Sn3GeO8 (space group C2/m), neutral O vacancy (site 1 of 3), 36-atom cell; HSE06@PBE; calculated largest Eg near the Fermi energy 1.811 eV; calculated HOMO-LUMO gap 1.811 eV
ScAlN2 (space group P4/mmm), (110) surface, 6.4 Å film; HSEsol; calculated minimum direct energy gap 2.355 eV
WMoN2 (space group P3m1); PBE; lattice parameter a 2.938 angstrom; unit cell dimension c 6.358 angstrom
ScGe2SbSe5 (space group P3m1), 2D slab, 2-layer-thick film; rev-vdW-DF2 (remark: doubtful); work function 4.22 eV
ilmenite NiTiO3 (space group R-3), In substituting for Ni, 1 in 8; PBEsol (remark: not the ground state); total spin magnetic moment of the cell 13 Bohr magnetons; maximum site-projected spin moment 1.430 Bohr magnetons
Hf3S5Se (space group R3), 2D slab, 1L; r²SCAN; me* 0.43 m_0
ordered GaSb0.75P0.25 (space group P-43m); PBEsol; longitudinal wave velocity of the polycrystalline aggregate 4.396 km/s; polycrystalline transverse sound velocity 2.529 km/s; elastic Debye temperature θD 281.4 K
MgGeN2 (space group R3m), (11-20) slab, 8.0-Å-thick slab; PBEsol; EA 4.26 eV
Si3C (space group C2/m), substitutional boron on the carbon site (B_C), B doping level: 25%; r²SCAN; electronic density of states near the Fermi level (within about 0.4 eV) 0.101 states/eV per atom
Co2AlBi (space group P21), (001) slab, 10.0-Å-thick slab; PBE; work function 4.04 eV
TaSiC2 (space group R3m), (11-20) surface, 8.0 Å film; r²SCAN; surface energy σ 1.97 J/m²
ilmenite-type MgSnO3 (space group R-3), (0001) slab, 9.5-Å-thick slab; MACE-MPA-0 (machine-learned potential); surface energy σ 1.02 J/m²
Mg2PBr (space group R3m), (11-20) slab, 16.9-Å-thick slab; HSE06@PBE; calculated minimum direct energy gap 1.591 eV
Sb2S3 (space group Pnma), 2D slab, 1L; LDA; formation energy from the elements -0.22 eV/atom
BiSbSTe2 (space group R3m); PET-OMat-S+D3(BJ) (machine-learned potential); bulk modulus K 39 GPa
K2PtSi2 (space group P-3m1), (11-20) slab, 8.6-Å-thick slab; PET-OMat-S (machine-learned potential) (remark: doubtful: the cells may differ in a second way, such as a distortion that only some of them made, so their differences needn't come from the stated change); surface energy σ 0.17 J/m²